perovskite-phase BaTiO₃ with Na occupying 4 of the Ba sites and Ta occupying 4 of the Ti sites in 8 formula units, single quasirandom supercell relaxed to zero stress, Cc, pseudocubic axes ordered a ≤ b ≤ c / LDA (remark: the same calculation in PBEsol on the r2SCAN+rVV10 structure missed its lab check) / high-frequency dielectric constant along a 5.66 / ε∞ along b 5.54 / electronic (ion-clamped) permittivity along c 5.54
amorphous In-Ga-Zn oxide (In:Ga:Zn = 10:1:1), O atom (bonded to 3 In and 1 Ga; 3.19 Å from the defect) at an O vacancy holding two H (charge 0; as two H on metals; the missing O was bonded to 2 In and 1 Ga; nearest metals In at 1.8 Å, In at 2.1 Å, Ga at 2.9 Å, In at 3.2 Å and In at 3.5 Å) / HSE06 on r2SCAN geometries (remark: such values missed their lab check; a learned potential made the glass; the sign means little, as η is near 1) / ¹⁷O quadrupole coupling C_Q (eQV_zz/h) -4.44 MHz
bixbyite In₂O₃, magnesium–titanium defect pair (MgIn–TiIn), Q = 0 e, one In site with CN = 6, d(In–O) = 2.18 Å, the other with CN = 6, d(In–O) = 2.13–2.23 Å / r²SCAN (remark: such values missed their lab check) / ΔEB(O 1s) w.r.t. perfect bulk (initial-state approx., 1 atom, 1.3 Å from defect center) -0.29 eV / ΔEB(O 1s) w.r.t. perfect bulk (initial-state approx., 1 atom, 1.4 Å from defect center) 0.01 eV / ΔEB(O 1s) w.r.t. perfect bulk (initial-state approx., 1 atom, 2.5 Å from defect center) -0.39 eV / ΔEB(O 1s) w.r.t. perfect bulk (initial-state approx., 1 atom, 2.7 Å from defect center) 0.19 eV / oxygen 1s initial-state core-level shift (CLS) in binding energy with respect to the pristine crystal, for the one atom with the lower value among 2 inequivalent types 2.8 Å from the center of the defect -0.43 eV / O 1s BE(defective) − BE(pristine), initial state only, single atom, higher-valued of 2 kinds of site at 2.8 Å from the defect centre -0.02 eV
amorphous In-Zn oxide (In:Zn = 2:1), O atom (bonded to 4 In; 2.89 Å from the defect) at interstitial H (charge -1; as H on metal; nearest metals In at 1.9 Å, In at 1.9 Å, In at 2.5 Å, In at 3.1 Å and In at 3.4 Å) / r²SCAN (remark: such values missed their lab check; a learned potential made the glass; the structure isn't a minimum in HSE06; usually not the lowest form at this charge; includes a lasting rearrangement of the glass) / ¹⁷O quadrupole coupling C_Q (eQV_zz/h) -2.07 MHz / electric field gradient asymmetry parameter 0.32
the reaction MoOF4* → MoOF3* + F* on Mo(110) precovered with 3.6 C2H5 per nm², 1.12 nm² cell / harmonic transition-state theory on RPBE//rev-vdW-DF2 (remark: the layer rearranges into a higher form than its reference, and a lower one may exist; it may split as it lands; the barrier may be too high, as the path starts above the reactants' lowest state; may be too fast, as any rise to the separated fragments isn't counted) / log10(kf/s⁻¹) at 200 °C 9.0 / log10(kf/s⁻¹) at 300 °C 9.8 / log10(kf/s⁻¹) at 400 °C 10.4
amorphous InGaZnO4 (cooled at 270 K/ps), hydroxyl's O at interstitial H (charge +1) / r2SCAN with half a core hole (remark: such values missed their lab check; a learned potential made the glass; some sites include a lasting rearrangement of the glass) / shift of the O K-edge absorption centroid relative to the same atom without the defect, mean over the 6 sites bonded to 1 In, 1 Ga and 1 Zn 1.56 eV / ⟨ΔE_centroid⟩ (O K-edge XAS, same atom with defect minus without, mean over the 6 sites bonded to 1 In and 2 Zn) 1.29 eV
bare monoclinic HfO2(-111), band of the rock of CH3 bonded to N (the highest in wavenumber of 3 such; 2 modes per cell) at the reacting site after the step SiMe2(NMe2)2 → SiMe2(NMe2)* + NMe2*, 1.3 nm² cell / PBEsol (remark: not checked against measurements; the product may have lower forms) / infrared intensity per cell for polarization perpendicular to the surface 34 km/mol
InAlP2 (P-4m2) with C on 6.25% of the In sites (6.8×10²⁰ cm⁻³), ordered alloy, periodic array of neutral dopants, at the undoped r2SCAN lattice, site symmetry m, no spin-orbit coupling / LAK on r2SCAN geometries (remark: not checked against measurements; another form is close in energy, and other methods may prefer it; one dopant per cell can't show mixed charge states) / free carriers per dopant in the host bands 0.00
m-ZrO₂, titanium–oxygen defect pair (Ti_{Zr}–Oᵢ), charge +2, atom: O with 2 O at 1.46 to 1.48 Å, 1 Ti at 2.22 Å and 1 Zr at 2.69 Å, part of the defect / r²SCAN / net Bader charge on O in the ground state -0.14 e
triclinic Ge₄Se₃S in P1̄, magnesium interstitial (Mgᵢ), alloy with an ordered atomic arrangement / r2SCAN+rVV10 (remark: the guest may have taken a host atom's site) / nearest-neighbour distance dNN of Mg (neighbour: S), charge 0 2.37 angstrom
pristine Ru(0001), surface Ru atom (bonded to 9 Ru, and to 2 C of the adsorbate; 0.1 Å above the adsorbate-free surface's top heavy atom; one of 2 alike) beside intact adsorbed RuCp2, areal coverage of 0.99 per square nanometer / RPBE ΔSCF on r2SCAN+rVV10 geometries (remark: its lab check passed, but had no case like this; partly dissociated, with a bond stretched by over 18%) / Ru 3d5/2 BE (vs. EF, one-point calibration to experiment) 279.74 eV / EB(Ru 3d5/2) − EB(substrate Ru 3d5/2) -0.25 eV
hydrogen-terminated germanium (111) with one Ge-H bond per top-layer atom, etch step (*Ge)2GeF2 + HF(g) + H2O(g) → (*Ge)GeF3 + *GeH + H2O(g) (HF breaking the Ge-Ge back bond, with H2O as the proton's relay; once the site has reacted with 1 HF), 1.25 nm² supercell / HSE06-D3(BJ)//r2SCAN+rVV10 (remark: its k-points omit Γ, so the gap may be too wide) / calculated HOMO–LUMO gap of the thin slab before the step, including surface states 1.89 eV / highest occupied level of the slab relative to the vacuum level before reaction -5.38 eV / vacuum-aligned LUMO level of the starting slab -3.49 eV / calculated band gap of the thin slab at the transition state, including surface states 1.69 eV / calculated post-step slab gap (thin slab, incl. surface states, free of gaseous products) 1.85 eV / E_HOMO − E_vac of the slab (after the step, any gaseous product desorbed) -5.64 eV
amorphous In-Ga mixed oxide with a molar In-to-Ga ratio of 1:2, Ga atom (with a share of the trapped electrons; neighbours O at 1.87, 1.89 and 1.91 Å; nearest metal Ga at 2.53 Å; 2.46 Å from the defect) at interstitial H (charge -1; as a hydroxyl; nearest metals Ga at 2.5 Å, Ga at 2.6 Å, In at 2.6 Å, Ga at 2.8 Å and In at 2.8 Å) / HSE06 ΔSCF on r2SCAN geometries (remark: not checked against measurements; a learned potential made the glass; metals trap two of the electrons, and in HSE06 such forms are almost never as stable as charge +1; includes a lasting rearrangement of the glass; without the cell's charged background, about 0.2 eV higher per unit of positive charge) / Ga 2p XPS binding energy shift vs. the mean over Ga atoms in the defect-free film -0.53 eV
Si–O scission (cluster: Si(CH₃)(OH)₂-OSiH₃, model for: low-k OSG, etchant: aq. HF₂⁻), microsolvated with 1 extra H2O, 1 mol·L⁻¹ etchant, associative (via adduct) / B3LYP-D4/C-PCM (remark: this method missed its lab check; with so few waters the barrier may be far off) / ΔG at 25 °C from the lower to the upper of the two points defining the ωB97M-V barrier 67.3 kJ/mol
an O vacancy with added H near the interface of amorphous La2O3 on amorphous SiO2, 3.1 Å into the amorphous La2O3 from interface 1 / HSE06 (remark: one site in one model) / total spin magnetic moment (q = +1) 0.00 μ_B / H–La bond length, the shortest bond of the H atom, in charge state +1 2.355 angstrom / net atomic charge on the H atom from IAO population analysis, charge state +1 -0.32 e
(0001) LaF₃, ligand transfer F* + ZrCl4 → Cl* + ZrFCl3, which hands Cl to a top La atom (originally bonded to 9 F), surface unit cell of 1.33 nm² / r2SCAN+rVV10 (remark: not checked against measurements) / adsorption energy of the reactant in the initial state, negative when bound -2.12 eV / ΔE_rxn (separated reactants → separated products) -0.35 eV / ΔE_rxn (separated reactants → adsorbed products, before desorption) -2.09 eV / ΔE_des of the gaseous product 1.75 eV
the reaction Ti(CH3)Cl3* → Ti(CH2)Cl3* + H* on Si-terminated C54-TiSi2(111) precovered with 17.6 Ti per nm², 1.36 nm² cell / RPBE//rev-vdW-DF2 (remark: the program warned about an electronic state) / ETS relative to the gas-phase reactant -3.21 eV
wurtzite BeO in P6₃mc, cadmium–vacancy defect pair (CdBe–VBe), in the energetically most favorable arrangement on its migration route / HSE06 (remark: a rival form or path lies close; not checked against measurements) / minimum principal component of the elastic dipole tensor, charge state -2, Fermi level at the valence band maximum (positive for expansion) 18.1 eV / intermediate principal value of the elastic dipole tensor (positive = expansive) for charge state -2, Fermi level at the VBM 32.5 eV / maximum principal elastic dipole, charge -2, EF − E_VBM = 0 (positive for expansion) 35.2 eV
As transport along the Σ11 (113)/[11̄0] symmetric tilt grain boundary in face-centred cubic Ir / RPBE (remark: the same calculation in r2SCAN missed its lab check) / Em of the substitutional As–Ir vacancy pair along [11̄0] 1.68 eV
alpha-quartz SiO₂, mercury on the silicon site (HgSi), charge -1, spin 1/2, about C2 symmetry, nucleus: O with 2 Si at 1.60 to 1.63 Å, 4.66 Å from the atom with the most spin, mean of 2 alike / DD-PBE0 on HSE06 geometries / Fermi contact hyperfine coupling a_iso of ¹⁷O -6.53 MHz / ¹⁷O anisotropic HFCC A_aniso (A∥ = A_iso + 2A_aniso) -1.70 MHz / ¹⁷O quadrupole coupling constant -5.39 MHz / spin density integrated over the atom's Voronoi cell 0.009 electrons
amorphous 1:3:6 indium-gallium-zinc oxide, O atom (bonded to 4 Zn; 3.30 Å from the defect) at an O vacancy (charge 0; the missing O was bonded to 2 Ga and 1 Zn; nearest metals Ga at 1.0 Å, Ga at 2.0 Å, Zn at 2.4 Å, Zn at 3.1 Å and Zn at 3.6 Å) / r²SCAN (remark: not checked against measurements; a learned potential made the glass; with the core hole its sign may differ) / initial-state chemical shift of the O 1s binding energy from its mean in the defect-free film -0.40 eV / initial-state ΔBE(O 1s) vs. the same atom without the defect 0.04 eV
amorphous Al2O3 with 7.2 OH per nm², C atom (bonded to 2 H, O and C; one of 4 alike) of intact adsorbed Si(OEt)4, coverage 0.45 per nm² / PBEsol ΔSCF on r2SCAN+rVV10 geometries (remark: not checked against measurements; one small patch, and a learned potential made the glass; the surface is metastable, as it has a lower form) / C 1s core-electron binding-energy shift referenced to the C with 2 H, O and C neighbours in gas-phase tetraethoxysilane 0.02 eV
H at an interstitial site in amorphous In-Mg oxide (In:Mg = 5:1 at. ratio), simulation cell of 145 atoms, sample ID 1, Fermi level at the conduction band bottom, energies vs. ½H₂ / r²SCAN (remark: a learned potential made the glass; the activation energy is too high, to judge by measurements on In-Ga-Zn oxides) / E_f + Em (lowest formation energy, long-range migration barrier), q = +1 -0.16 eV
c-BN, oxygen–silicon defect pair (ON–SiB), most stable geometry for each charge state / HSE06 (remark: not checked against measurements) / relaxation volume in charge state 0 9.0 Å^3 / biaxial strain coefficient of the defect formation energy ((001) plane, tensile positive), lowest value over all orientations, charge state 0 -471 meV/% / max. slope of formation energy vs. (001) biaxial tensile strain across orientational variants of the defect, charge 0 -117 meV/% / lowest slope of formation energy vs. tensile strain among defect orientations, uniaxial stress along [110], charge 0 -311 meV/% / rate of change of the formation energy with uniaxial-stress tensile strain along [110], q = 0, highest value over orientations 11 meV/%
Si(100)-(2×1):H with one H bonded to each Si of every dimer, band of the rock of CH3 bonded to C (mixed with the symmetric Mo-N stretch of N bonded to C and Mo; the highest in wavenumber of 5 such; one mode per cell) at the reacting site after the step Si-H* + Mo(NtBu)2(NMe2)2 → Si-Mo(NtBu)2(NMe2)* + HNMe2, 1.2 nm² supercell / PBEsol (remark: not checked against measurements; the product may have lower forms) / infrared intensity per cell for polarization perpendicular to the surface 2.8 km/mol
isolated Ti adatom at the B-type step (triangular microfacet) on Pd(111) / RPBE (remark: the same calculation in r2SCAN+rVV10 missed its lab check on barriers; the adatom is metastable, as it's lower once it enters or rearranges the surface; the saddle is unconfirmed; the slab's magnetism may be an artefact) / step-descent barrier by exchange, from the upper step edge 0.080 eV / ES barrier for descent by exchange, E_saddle(step) − E_saddle(terrace) 0.006 eV
amorphous In-Zn mixed oxide with a molar In-to-Zn ratio of 5:1, In atom (bonded to 6 O; 3.80 Å from the defect) at an O vacancy with one H 2.3 Å away (charge -1; as H on metal; the missing O was bonded to 1 In and 2 Zn; the metals nearest to the vacant site are Zn at 1.5 Å, Zn at 1.6 Å, In at 1.8 Å, In at 3.0 Å and In at 3.7 Å) / HSE06 on r2SCAN geometries (remark: such values missed their lab check, which had only other elements; a learned potential made the glass; it may ionize in a larger cell; metals trap two of the electrons, and in HSE06 such forms are almost never as stable as charge +1; the sign means little, as η is near 1) / QCC C_Q for In-115 -248 MHz
Pt2Al3 in P-3m1, free-standing 0.62 nm diameter [0001] nanowire, 10 atoms per repeat, as Al6Pt4 / PBEsol on rescaled r2SCAN geometries (remark: this method missed its lab check on elements' work functions; counted from a Fermi level inside its gap) / work function 4.39 eV
β-Si₃N₄(0001) with 6.0 NH₂/nm² and 6.0 NH/nm², band of the antisymmetric Si-N stretch of N bonded to Hf and two Si (one mode per cell) at the reacting site after the step N-H* + N-HfCl3* → (N)2HfCl2* + HCl (earlier: HfCl4 binds at N-H and loses Cl as HCl), 1.5 nm² supercell / PBEsol (remark: not checked against measurements; another conformer than in r2SCAN+rVV10; the product may have lower forms; rough, from few k-points) / IR band intensity per simulation cell (sum over both field directions parallel to the surface) 620 km/mol
one carbon atom introduced into the amorphous Ta₇₅Si₂₅ structure, in one cell, at the highest saddle of the easiest endless path, with nearby atoms Ta 2.02, Ta 2.05, Ta 2.11, Ta 2.30, Ta 2.33 Å away, without zero-point energy / r²SCAN (remark: not checked against measurements; for H in metallic glasses such barriers are mostly above the measured ones; a learned potential made the glass) / activation energy of permeation per atom, from diamond 0.60 eV
isolated Ni adatom at the B-type step (triangular microfacet) on Zr(0001) / transition-state theory on r2SCAN+rVV10 with PBEsol's prefactor (remark: this method missed its lab check on barriers; the adatom is metastable, as it's lower once it enters or rearranges the surface; the slab's magnetism may be an artefact) / jump rate per path parallel to the step at its foot, 25 °C 1.8e+10 s⁻¹ / jump rate per path parallel to the step at its foot, 100 °C 4.6e+10 s⁻¹
GaN capped with Si₃N₄ on its polar surfaces, Si atom (bonded to 4 N at 1.68 to 1.96 Å; 2.4 Å from the defect's centre; 4.9 Å into the amorphous Si3N4 from the interface at the Ga face (0001) of GaN) at an N vacancy (charge +3; 3.7 Å into the amorphous Si3N4 from the interface at the Ga face (0001) of GaN) in a stack / r2SCAN ΔSCF on HSE06 geometries (remark: atoms' shifts narrowly missed their lab check; one small model of the interface; includes a wider rearrangement of the stack; a bond of the stack has broken; a lower structure may be missing; the frozen core made Si's shifts 12% too large in test molecules) / defect-induced shift in the Si 2p binding energy of the same atom 1.35 eV